1. SrGe2 (strontium germanide) (space group R-3m): r2SCAN visible light transmission (VLT) through a 10 nm film 22 %, width of the hyperbolic region 0.13 eV, mean imaginary part of the interband dielectric function from 800 to 2500 nm 3.3
2. BaBi2CuS4 (barium bismuth copper sulfide) (space group Cmcm): r²SCAN+rVV10 visible light transmission (VLT) through a 10 nm film 31 %, width of the hyperbolic region 0.41 eV, mean imaginary part of the interband dielectric function from 800 to 2500 nm 3.8
3. MgNb5O8 (magnesium niobium oxide) (space group P4/m): r2SCAN visible light transmission (VLT) through a 10 nm film 35 %, width of the hyperbolic region 0.00 eV, mean imaginary part of the interband dielectric function from 800 to 2500 nm 5.7
4. Y4SeS3 (space group P63/mmc): r2SCAN visible light transmission (VLT) through a 10 nm film 63 %, width of the hyperbolic region 0.14 eV, mean imaginary part of the interband dielectric function from 800 to 2500 nm 33
5. Li-Sr-Ag compound LiSr4Ag3 (space group Pmm2): r2SCAN visible light transmission (VLT) through a 10 nm film 53 %, width of the hyperbolic region 0.00 eV, mean imaginary part of the interband dielectric function from 800 to 2500 nm 31
6. Ba2SrLaSe4 (barium strontium lanthanum selenide) (space group P2/m): r²SCAN+rVV10 visible light transmission (VLT) through a 10 nm film 94 %, width of the hyperbolic region 0.00 eV, mean imaginary part of the interband dielectric function from 800 to 2500 nm 0.79
7. In2Sr3GeSi (space group Imm2): r2SCAN visible light transmission (VLT) through a 10 nm film 27 %, width of the hyperbolic region 0.31 eV, mean imaginary part of the interband dielectric function from 800 to 2500 nm 9.8
8. Sr-Au-Zn compound Sr2AuZn (space group Amm2): r2SCAN visible light transmission (VLT) through a 10 nm film 53 %, width of the hyperbolic region 0.00 eV, mean imaginary part of the interband dielectric function from 800 to 2500 nm 35
9. Sr-Mg-Ag compound Sr2MgAg2 (space group C2/c): r2SCAN visible light transmission (VLT) through a 10 nm film 46 %, width of the hyperbolic region 0.00 eV, mean imaginary part of the interband dielectric function from 800 to 2500 nm 40
10. La3Y5S8 (lanthanum yttrium sulfide) (space group R-3m): r2SCAN visible light transmission (VLT) through a 10 nm film 73 %, width of the hyperbolic region 0.00 eV, mean imaginary part of the interband dielectric function from 800 to 2500 nm 4.9
11. Ca-Ag compound Ca5Ag3 (space group I4/mcm): r2SCAN visible light transmission (VLT) through a 10 nm film 53 %, width of the hyperbolic region 0.00 eV, mean imaginary part of the interband dielectric function from 800 to 2500 nm 36
12. Ba-Mg-Pd-Ga compound BaMgPdGa (space group R3m): r2SCAN visible light transmission (VLT) through a 10 nm film 58 %, width of the hyperbolic region 0.00 eV, mean imaginary part of the interband dielectric function from 800 to 2500 nm 27